Calculated properties

With r2SCAN, we obtain for Ge2 Mo1 Zr2 [P4/mbm] a length of lattice vector a of 6.829 Å, a unit-cell edge length c of 3.829 Å, a theoretical density of 7.879 g/cm^3, a mean nearest-neighbor separation of 2.624 Å, a shortest Ge–neighbor distance in the first coordination shell of 2.539 Å and a distance from Ge to its farthest first-shell neighbor of 2.843 Å. With AM05, we obtain for magnesium dicarbide (MgC2) [P4_2/mnm] a calculated E_gap of 2.46 eV.